First-principles data

crystal	symmetry	system	theory	result
BaScZr2N4	R-3m	-	r²SCAN	calculated band gap 0.00 eV
SrTi3O7	Cm	(20-3) surface	r²SCAN	surface energy 0.83 J/m²
monoclinic As35Ga18In17MnS	Pm, No. 6	-	r2SCAN+rVV10	volume 25.1 Å³ per atom
trigonal GaITe	P3m1, No. 156	-	r2SCAN+D4	formation energy -0.48 eV per atom